Calculated properties

Compound	Space group	Case	Method	Remark	Heat of formation [eV atom⁻¹]
B2NP	Cm	-	GGA-PBEsol	-	-0.43
Nb2SiC	P4/mmm	-	PET-OMAD-S (machine-learned potential)	-	-0.08
Zn3Cd5S4Se2Te2	Cm	-	r2SCAN meta-GGA	-	-0.72
orthorhombic nickel monogermanide	-	-	r2SCAN meta-GGA	doubtful: it includes the strain energy of another functional's geometry	-0.27
In4AsPSb2	Pm	-	PET-OMat-S+D3(BJ) (machine-learned potential)	-	-0.09
Li5NCl2	R-3m	-	r2SCAN meta-GGA	-	-1.27
TiMo5	P2/m	-	GGA-PBE	doubtful: it includes the strain energy of another functional's geometry	-0.08
BaCd2P2	P-3m1	-	LAK	doubtful: it includes the strain energy of another functional's geometry	-0.74
Hf3ZrN4	Pm-3m	-	DFT-LDA	-	-2.19
TiVWN3	Amm2	-	DFT-LDA	doubtful: it includes the strain energy of another functional's geometry	-1.66
HfZr3NbC3N2	Imm2	-	r2SCAN meta-GGA	-	-1.40
monoclinic gallium monotelluride	-	two-dimensional crystal, 1 layer thick	PBE+D3(BJ)	-	-0.24